{"formula": "the reaction N2H4* → NH2NH* + H* on Ru(0001) precovered with 2.9 PF3 per nm²", "case": "1.02 nm² cell", "xc": "optB88-vdW//rev-vdW-DF2", "remark": "the same calculation in rev-vdW-DF2 missed its lab check on clean surfaces' barriers", "Ea from the adsorbed reactant [eV]": 1.06, "Ea of the reverse step, with the products adsorbed apart as the reference [eV]": 1.57, "transition-state energy relative to that on the clean surface, both referenced to the gas phase [eV]": -0.18}
{"formula": "CH3OH(ads) → CH3O(ads) + H(ads) on acetylacetonate-covered Rh(111) (1.3 ligands/nm²)", "case": "1.57 nm² cell, acac: acetylacetonate", "xc": "r2SCAN+rVV10//rev-vdW-DF2", "remark": "the same calculation in rev-vdW-DF2 missed its lab check on clean surfaces' barriers; the slab's lower magnetic state isn't used", "Ea from the adsorbed reactant [eV]": 0.98, "Ea of the reverse step, with the products adsorbed apart as the reference [eV]": 1.10}
{"formula": "elementary step SiIOCH(CH3)2* → CH3CH(CH3)O* + SiI* over the Si termination of C49-TiSi2(021) indexed with a < c < b", "xc": "rev-vdW-DF2", "remark": "this method missed its lab check", "Ea from the adsorbed reactant [eV]": 0.38}
{"formula": "reaction Mo(CH2CHCH2)Cp(CO)2* → Mo(cyclo[CCHCHCHCH])(CH2CHCH2)(CO)2* + H* on Mo(321) precovered with 1.8 CH2CHCH2 per nm²", "case": "surface cell area 1.67 nm²", "xc": "rev-vdW-DF2", "remark": "this method missed its lab check on clean surfaces' barriers; the layer rearranges into a higher form than its reference, and a lower one may exist; an adsorbate's ring lies on the surface, and has nearly left its metal; the search may have missed a lower arrangement of the layer", "Ea from the adsorbed reactant [eV]": 0.95}
{"formula": "surface reaction CpHf(N(CH3)2)2(ads) → CpHf(N(CH3)2)(ads) + N(CH3)2(ads) on Hf/N-terminated HfN(100)", "xc": "r2SCAN+rVV10//rev-vdW-DF2", "remark": "the same calculation in rev-vdW-DF2 missed its lab check", "Ea from the adsorbed reactant [eV]": 0.89}
{"formula": "dissociation of adsorbed cyclo[C(CH2CH3)(SiH)CHCHCHCH] into cyclo[C(CH2CH3)(Si)CHCHCHCH]* and H* on Co/Si-terminated CoSi2(110)", "xc": "RPBE//rev-vdW-DF2", "Ea from the adsorbed reactant [eV]": 0.00}
{"formula": "reaction Mo((CH3)3CN)2(N(CH3)2)* → Mo((CH3)3CN)2* + N(CH3)2* on Si-terminated Mo5Si3(110)", "xc": "rev-vdW-DF2", "remark": "this method missed its lab check", "Ea from the adsorbed reactant [eV]": 0.16}
{"formula": "Ir(acac)(CO)2(ads) → Ir(CO)2(ads) + acac(ads) on Ir(111) at a precoverage of 15.5 Zn nm⁻²", "case": "1.61 nm² cell, acac: acetylacetonate", "xc": "optB88-vdW//rev-vdW-DF2", "remark": "the same calculation in rev-vdW-DF2 missed its lab check on clean surfaces' barriers; DFT didn't follow the whole path", "Ea from the adsorbed reactant [eV]": 0.81, "transition-state energy relative to the gas-phase reactant [eV]": -0.28}